Crystal, Symmetry, System, Theory, Remark, Result
rhombohedral BiPt3IrHfSc3Sb3, R3m, (11-23) surface, r²SCAN, may be polar, E_surf 1.50 J/m^2
tetragonal GaNi3Mn4, P4/mmm, -, r²SCAN, -, ΔE_f -0.26 eV atom⁻¹